formula	system	theory	remark	result
thermal ALD of Rh on Rh(111) from Rh(EtCp)(cod), then HCOOH	doses: 10 Pa for 2 s then 100 Pa for 10 s, with 5 s purges, cod: 1,5-cyclooctadiene	a mean-field microkinetic model on RPBE//rev-vdW-DF2 (worse than guessing on published processes)	this model missed its lab check; the model has no sink for the precursor's carbon, so any that stays limits growth; no growth of Rh; that may be false, as this functional puts deposition too far uphill	net Rh gain per ALD cycle at a substrate temperature of 100 °C 0.00 atoms/nm²; net Rh gain per ALD cycle at a substrate temperature of 200 °C 0.00 atoms/nm²; net Rh gain per ALD cycle at a substrate temperature of 300 °C 0.00 atoms/nm²; net Rh gain per ALD cycle at a substrate temperature of 400 °C 0.00 atoms/nm²
RhSi deposition by thermal ALD on (011)-oriented, silicon-terminated RhSi (isostructural with MnP, b < a < c) exposed to RhCl3 and then SiH4 in each cycle	doses: 10 Pa for 2 s then 100 Pa for 10 s, with 5 s purges	a mean-field microkinetic model on rev-vdW-DF2 (worse than guessing on published processes)	this model missed its lab check; growth from the precursor alone may be false; some by-products' volatility is assumed; saturation is unsure, as dense layers rebuild the surface; by-products leave only because the model's crowding weakens their binding; unlimited, CVD-like growth from an endless supply of gas; growth may be false, as a reactant would probably just condense	net Rh gain per ALD cycle at a substrate temperature of 300 °C 1700 atoms/nm²; net Si gain per ALD cycle at a substrate temperature of 300 °C 2200 atoms/nm²; net Rh gain per ALD cycle at a substrate temperature of 400 °C 37000 atoms/nm²; net Si gain per ALD cycle at a substrate temperature of 400 °C 49000 atoms/nm²